First-principles data

formula  space group  system  method  remark  surface energy σ [J/m2]  experimental value
tetragonal tungsten monoboride (110)  -  t_film = 4.4 Å  vdW-DF  doubtful: it includes the strain energy of another functional's geometry  2.11  -
rocksalt hafnium carbide (001)  -  t_film = 20.9 Å  PET-OMat-S (machine-learned potential)  -  1.72  HfC (phase not stated): mean surface energy 2.13 J/m² (1723 K, multiphase equilibrium)
ordered NaLiTe₀.₅Se₀.₅ (112̄0)  #160  t_film = 9.4 Å  PBEsol+D3(BJ)  doubtful: it includes the strain energy of another functional's geometry  0.48  -
calcium diazenide (100)  #139  t_film = 5.3 Å  LDA  doubtful: it includes the strain energy of another functional's geometry  0.81  -
GaBSb₂ (112̄0)  #160  t_film = 4.0 Å  PBEsol  -  0.48  -
CsCNS (100)  #62  t_film = 11.9 Å  r²SCAN  -  0.14  -
technetium (001)  #225  t_film = 7.7 Å  PBE  -  3.01  -
indium bismuthide (100)  #129  t_film = 9.9 Å  PET-OMAD-S (machine-learned potential)  -  0.44  -